Computed values

* the gas-phase ion-pair formation e⁻ + SiMeF → SiF⁺ + CH3⁻ + e⁻: B2GP-PLYP-D3(BJ)//ωB97X-D3(BJ) (remark: not checked against measurements) thermochemical threshold energy at 0 K 10.50 eV
* gas-phase dissociative ionization e⁻ + TiCl3(NHMe) → TiCl2(NHMe) + Cl⁺ + 2 e⁻: ωB97M-V//ωB97X-D3(BJ) (remark: not checked against measurements) thermochemical threshold energy at 0 K 16.88 eV
* the gas-phase ion-pair formation e⁻ + SiCl(OH)2 → SiCl(OH)⁺ + OH⁻ + e⁻: PBE0-D3(BJ)//ωB97X-D3(BJ) (remark: not checked against measurements) thermochemical threshold energy at 0 K 11.16 eV
* the gas-phase dissociative electron attachment e⁻ + SiMe(vinyl) → Si(vinyl)⁻ + CH3: r2SCAN-D4//ωB97X-D3(BJ) (remark: not checked against measurements) thermochemical threshold energy at 0 K 1.57 eV
* the gas-phase dissociative electron attachment e⁻ + Ti(OH) → Ti⁻ + OH: B2GP-PLYP-D3(BJ)//ωB97X-D3(BJ) (remark: not checked against measurements; a ground state's spin is unsure) thermochemical threshold energy at 0 K 4.47 eV
* dissociative (e,2e) ionization of gas-phase BF(NH2)2 to NH2⁺ and neutral BF(NH2): ωB97M-V//ωB97X-D3(BJ) (remark: not checked against measurements) thermochemical threshold energy at 0 K 16.74 eV
* electron-impact cracking of TaF5(C2H4) gas to TaF5⁺ + C2H4 + 2e⁻: ωB97M-V//ωB97X-D3(BJ) (remark: not checked against measurements) thermochemical threshold energy at 0 K 13.82 eV
* the gas-phase dissociative electron attachment e⁻ + Zr(iPr)Cl3 → ZrCl3⁻ + iPr: ωB97M-V//ωB97X-D3(BJ) (remark: not checked against measurements; a ground state's spin is unsure) thermochemical threshold energy at 0 K 1.23 eV
* gas-phase ion-pair formation e⁻ + TaO(OMe)2 → TaO(OMe)⁺ + OCH3⁻ + e⁻: r2SCAN-D4//ωB97X-D3(BJ) (remark: not checked against measurements) thermochemical threshold energy at 0 K 10.71 eV
* dissociative electron capture by gaseous HSCH2CH2SH to form atomic hydrogen and HSCHCH2SH⁻ (a loose cluster of fragments), parent molecule: 1,2-ethanedithiol: PBE0-D3(BJ)//ωB97X-D3(BJ) (remark: not checked against measurements) thermochemical threshold energy at 0 K 1.47 eV
* gas-phase ion-pair formation e⁻ + CF3COMe → CF3CO⁻ + CH3⁺ + e⁻, parent molecule: 1,1,1-trifluoroacetone: B2GP-PLYP-D3(BJ)//ωB97X-D3(BJ) (remark: not checked against measurements) thermochemical threshold energy at 0 K 12.02 eV
* gas-phase ion-pair formation e⁻ + GaMe(SiMe3) → Ga(SiMe3)⁺ + CH3⁻ + e⁻: PBE0-D3(BJ)//ωB97X-D3(BJ) (remark: not checked against measurements) thermochemical threshold energy at 0 K 8.30 eV
* electron-attachment-induced dissociation of gaseous PS into P⁻ and a neutral sulfur atom: r2SCAN-D4//ωB97X-D3(BJ) (remark: not checked against measurements) thermochemical threshold energy at 0 K 3.78 eV
* dissociative electron ionisation of an isolated TaCl5(CO) molecule into TaCl4(CO)⁺, atomic chlorine and 2 outgoing electrons: r2SCAN-D4//ωB97X-D3(BJ) (remark: not checked against measurements) thermochemical threshold energy at 0 K 10.79 eV
* the gas-phase dissociative ionization e⁻ + SiH3(CH2tBu) → SiH2(CH2tBu)⁺ + H + 2 e⁻: ωB97M-V//ωB97X-D3(BJ) (remark: not checked against measurements) thermochemical threshold energy at 0 K 10.55 eV
* In(NH2)2⁻ + F dissociation channel of electron attachment to an isolated InF(NH2)2 molecule: ωB97M-V//ωB97X-D3(BJ) (remark: not checked against measurements) thermochemical threshold energy at 0 K 3.11 eV